{"formula": "CoSmB₅O₁₀", "sg": "P2₁/c", "xc": "r2SCAN+U", "formation energy per atom [eV/atom]": -2.77}
{"formula": "ZnMnF4", "sg": "Cc", "xc": "r2SCAN+U", "formation energy per atom [eV/atom]": -2.73}
{"formula": "LaAu3", "sg": "Fm-3m", "xc": "r2SCAN meta-GGA", "formation energy per atom [eV/atom]": -0.70}
{"formula": "NiMn(OH)2Cl2", "sg": "P3m1", "xc": "r2SCAN+U+rVV10", "formation energy per atom [eV/atom]": -1.33}
{"formula": "NpSc₂Rb₂S₆", "sg": "C2/m", "xc": "r2SCAN+rVV10", "formation energy per atom [eV/atom]": -1.99}
{"formula": "RhPtO₄", "sg": "Cmmm", "xc": "r2SCAN meta-GGA", "formation energy per atom [eV/atom]": -0.78}
{"formula": "InPtYb", "sg": "P6̄2m", "xc": "r2SCAN meta-GGA", "formation energy per atom [eV/atom]": -1.03}
{"formula": "WMnPt14", "sg": "P4/mmm", "xc": "r2SCAN meta-GGA", "formation energy per atom [eV/atom]": -0.23}
{"formula": "Y₆Sb₃PSe₂", "sg": "C2/m", "xc": "r2SCAN+rVV10", "formation energy per atom [eV/atom]": -1.71}
{"formula": "GaSF", "sg": "Pnnm", "xc": "r2SCAN+rVV10", "formation energy per atom [eV/atom]": -1.66}
{"formula": "lithium iron phosphate", "sg": "Pnma", "xc": "r2SCAN+U", "formation energy per atom [eV/atom]": -2.30, "observed": "formation enthalpy = -1616 kJ/mol (triphylite, 298 K)"}
{"formula": "HfZr3N", "sg": "Pmn21", "xc": "r2SCAN meta-GGA", "formation energy per atom [eV/atom]": -0.82}